First-principles data

We ran r²SCAN on Mo7Nb3 in C2/m and found that its elongation of the equilibrium shape is 1.01, its flatness of the equilibrium shape is 1.01, its mean surface energy of the equilibrium shape is 2.99 J/m², its formation energy of a 5 nm particle is 0.285 eV per atom and its sphericity of the equilibrium shape is 0.95.
We ran PBEsol on B2Ir5Sc2Ti(201) surface in P4/mbm and found that its surface energy is 2.51 J/m2.
When the (101) surface of Tb2Ir2Si in C2/c is calculated with r²SCAN, the work function is 3.61 eV.
When Sc5Si6 in Cmcm is calculated with r²SCAN, the energy of formation is -0.76 eV/atom.
When a Ni substitutional on Al in AlPSeZn in R3m is calculated with the study of a defect (r²SCAN, against HSE06's band edges), the defect's formation energy in mid-gap, under the growth that favours it is 1.80 eV.
When the (100) surface of rock-salt MgS in Fm-3m is calculated with r²SCAN, the ionization energy is 5.72 eV.
We ran r²SCAN+rVV10 on O12TeW3 in P1 and found that its bulk modulus is 70 GPa.
We ran r²SCAN+rVV10 on a neutral Te vacancy defect in AsInTeZn in R3m (Te-rich) and found that its defect formation energy is 3.17 eV.